Simulation summary

compound; space group; case; method; mean distance to the nearest neighbour [Å]; shortest distance from Ag to its first shell of neighbours [Å]; longest distance from Ag to its first shell of neighbours [Å]
AgAu; Pm, no. 6; +1.5% [010]/[001] shear strain; DFT (PBEsol); 2.846; 2.836; 2.928